DFT results

| formula | space group | case | theory | result |
|---|---|---|---|---|
| V2SrO6 | C2/m, #12 | +0.8% biaxial strain parallel to (010) | r2SCAN | largest Sr–ligand distance in the first coordination shell 2.476 Å; ε⊥ (normal to the (010) plane) -0.239 % |
| AgPdSrBa | Amm2, #38 | +1% biaxial strain parallel to (001) | r2SCAN | largest Sr–ligand distance in the first coordination shell 3.512 Å; ε⊥ (normal to the (001) plane) -0.974 % |
| Bi3Sr6IBr2 | C2/m, #12 | +1.5% biaxial strain parallel to (001) | HSE06 | largest Sr–ligand distance in the first coordination shell 3.583 Å; ε⊥ (normal to the (001) plane) -1.467 % |